Computed values

| Formula | Case | Method | Remark | Result |
|---|---|---|---|---|
| Pca2_1 ZrO₂:(Gd,Ti) with 6.25% Gd and 3.12% Ti on the cation sublattice and 1.56% charge-compensating V_O on the O sublattice | fully relaxed (zero stress), one Zr₂₉Gd₂TiO₆₃ SQS realization, single ferroelectric domain, Voigt axes 1 ∥ long lattice vector and 3 ∥ P counted from fluorite | r2SCAN+rVV10 | not checked against measurements; uncertain, as one strain is very soft | d33 -2.1 pm/V; d31 -2.6 pm/V; d32 -3.1 pm/V; d15 -2.6 pm/V; d24 10.2 pm/V |
| wurtzite AlN alloyed with Sb at 25% of the cation sites | zero stress, single Al₃₆Sb₁₂N₄₈ SQS, monodomain state | GGA-PBEsol | the same calculation in r2SCAN+rVV10 missed its lab check | d33 0.1 pm/V; d31 0.6 pm/V; d15 -2.7 pm/V; effective d33,f of a film clamped by its substrate, along c 0.61 pm/V |
| Pca2_1 Hf₀.₅Zr₀.₅O₂:(La,Gd) with 3.12% La and 3.12% Gd on the cation sublattice and 1.56% charge-compensating V_O on the O sublattice | fully relaxed (zero stress), one Hf₁₅Zr₁₅LaGdO₆₃ SQS realization, single ferroelectric domain, Voigt axes 1 ∥ long lattice vector and 3 ∥ P counted from fluorite | HSE | not checked against measurements | d33 -1.9 pm/V; d31 -3.5 pm/V; d32 -2.5 pm/V; d15 -3.7 pm/V; d24 6.3 pm/V; effective d33,f of a film clamped by its substrate, along c -3.67 pm/V |
| O-doped wurtzite Al₀.₆₇Sc₀.₃₃N with O on 6.25% of anion sites and charge-compensating vacancies on 2.08% of cation sites | zero stress, single Al₃₁Sc₁₆N₄₅O₃ SQS, monodomain state | GGA-PBEsol | the same calculation in r2SCAN+rVV10 missed its lab check | d33 26.3 pm/V; d31 -9.2 pm/V; d15 -2.7 pm/V; effective d33,f of a film clamped by its substrate, along c 13.87 pm/V |
| Sm-doped polar orthorhombic ZrO₂ (Pca2₁) with Sm on 18.8% of cation sites and charge-compensating vacancies on 4.69% of O sites | fully relaxed (zero stress), one Zr₂₆Sm₆O₆₁ SQS realization, single ferroelectric domain, Voigt axes 1 ∥ long lattice vector and 3 ∥ P counted from fluorite | GGA-PBEsol | not checked against measurements; the polar phase is strongly distorted | d33 0.7 pm/V; d31 1.7 pm/V; d32 -2.2 pm/V; d15 3.8 pm/V; d24 11.1 pm/V; effective d33,f of a film clamped by its substrate, along c 0.30 pm/V |
| Be-doped polar orthorhombic HfO₂ (Pca2₁) with Be on 9.38% of cation sites and charge-compensating vacancies on 4.69% of O sites | fully relaxed (zero stress), one Hf₂₉Be₃O₆₁ SQS realization, single ferroelectric domain, Voigt axes 1 ∥ long lattice vector and 3 ∥ P counted from fluorite | r2SCAN+rVV10 | not checked against measurements; the polar phase is strongly distorted; a more distorted form of the stress-free polar phase is lower | d33 -1.1 pm/V; d31 -1.0 pm/V; d32 -1.8 pm/V; d15 0.8 pm/V; d24 9.3 pm/V; effective d33,f of a film clamped by its substrate, along c -1.98 pm/V |
| wurtzite AlN alloyed with Mg and Ge at 12.5% and 12.5% of the cation sites, respectively | zero stress, single Al₃₆Mg₆Ge₆N₄₈ SQS, monodomain state | LDA | the same calculation in r2SCAN+rVV10 missed its lab check | d33 6.2 pm/V; d31 -2.6 pm/V; d15 -3.6 pm/V; effective d33,f of a film clamped by its substrate, along c 4.55 pm/V |
| polar orthorhombic (Pca21) HfO2 with Gd on 3.12% of the cation sites, Sc on 3.12% of the cation sites and compensating vacancies on 1.56% of the O sites | stress-free, one quasi-random Hf30GdScO63 cell, single domain, axis 1 the long one and 3 along the polarization as counted from fluorite | LDA | not checked against measurements | d33 -2.5 pm/V; d31 -1.1 pm/V; d32 -1.7 pm/V; d15 -1.3 pm/V; d24 8.0 pm/V; effective d33,f of a film clamped by its substrate, along c -3.48 pm/V |
| Cd-doped polar orthorhombic Hf₀.₅Zr₀.₅O₂ (Pca2₁) with Cd on 9.38% of cation sites and charge-compensating vacancies on 4.69% of O sites | fully relaxed (zero stress), one Zr₁₅Hf₁₄Cd₃O₆₁ SQS realization, single ferroelectric domain, Voigt axes 1 ∥ long lattice vector and 3 ∥ P counted from fluorite | GGA-PBEsol | not checked against measurements; the polar phase is strongly distorted; a more distorted form of the stress-free polar phase is lower; functionals disagree widely | d33 -1.5 pm/V; effective d33,f of a film clamped by its substrate, along c -1.17 pm/V |
| Pca2_1 ZrO₂:(La,Ge) with 6.25% La and 3.12% Ge on the cation sublattice and 1.56% charge-compensating V_O on the O sublattice | fully relaxed (zero stress), one Zr₂₉La₂GeO₆₃ SQS realization, single ferroelectric domain, Voigt axes 1 ∥ long lattice vector and 3 ∥ P counted from fluorite | GGA-PBEsol | not checked against measurements; uncertain, as one strain is very soft | d33 -1.8 pm/V; d31 -1.1 pm/V; d32 -2.9 pm/V; d15 7.1 pm/V; d24 11.3 pm/V |
| wurtzite ZnO alloyed with Ca at 4.17% of the cation sites | zero stress, single Zn₄₆Ca₂O₄₈ SQS, monodomain state | GGA-PBEsol | the same calculation in r2SCAN+rVV10 missed its lab check | d33 13.5 pm/V; d31 -6.6 pm/V; d15 -13.8 pm/V; effective d33,f of a film clamped by its substrate, along c 6.40 pm/V |
| layer-ordered wurtzite AlN with Sc on 41.7% of cation sites, filling one basal plane after the next adjacent one | relaxed lattice, Al₂₈Sc₂₀N₄₈ simulation cell, single ferroelectric domain | r²SCAN | - | d33 11.9 pm/V; d31 -4.9 pm/V; d15 -4.4 pm/V; effective d33,f of a film clamped by its substrate, along c 6.81 pm/V |
| Pca2₁ HfO₂ with 6.25% Ce on the cation sites | fully relaxed (zero stress), one Hf₃₀Ce₂O₆₄ SQS realization, single ferroelectric domain, Voigt axes 1 ∥ long lattice vector and 3 ∥ P counted from fluorite | r²SCAN | not checked against measurements | d33 -1.8 pm/V; d31 -3.7 pm/V; d32 -1.7 pm/V; d15 -3.0 pm/V; d24 6.7 pm/V; effective d33,f of a film clamped by its substrate, along c -3.41 pm/V |
| wurtzite AlN alloyed with Ca and V at 4.17% and 2.08% of the cation sites, respectively | zero stress, single Al₄₅Ca₂VN₄₈ SQS, monodomain state | HSE | the same calculation in r2SCAN+rVV10 missed its lab check | d33 6.2 pm/V; d31 -2.5 pm/V; d15 -2.8 pm/V; effective d33,f of a film clamped by its substrate, along c 4.52 pm/V |
| wurtzite GaN alloyed with Dy at 8.33% of the cation sites | zero stress, single Ga₄₄Dy₄N₄₈ SQS, monodomain state | LDA | the same calculation in r2SCAN+rVV10 missed its lab check | d33 4.8 pm/V; d31 -2.3 pm/V; d15 -3.8 pm/V; effective d33,f of a film clamped by its substrate, along c 3.29 pm/V |
| wurtzite AlN alloyed with Ca and Si at 4.17% and 4.17% of the cation sites, respectively | zero stress, single Al₄₄Ca₂Si₂N₄₈ SQS, monodomain state | r²SCAN | the same calculation in r2SCAN+rVV10 missed its lab check | d33 5.3 pm/V; d31 -2.2 pm/V; d15 -2.8 pm/V; effective d33,f of a film clamped by its substrate, along c 3.98 pm/V |